compound  system  theory  remark  Fermi energy relative to the Si VBM at which charge states +1 and 0 are equally stable [eV]  trap depth below the Si conduction band, +1/0 transition [eV]  defect level (+1/0) above EV of a-SiO2 [eV]  thermodynamic transition level (+1/0), energy below the conduction band minimum of amorphous SiO2 [eV]
interstitial H near the interface of SiO2 on Si(001) under 1.5% biaxial tension  5.5 Å into the amorphous SiO2 from interface 1, bonded to 1 O at charge +1, bonded to 1 Si at charge -1  HSE06  one site in one model; one charge is only metastable; this method missed its lab check  1.55  -0.68  5.43  2.04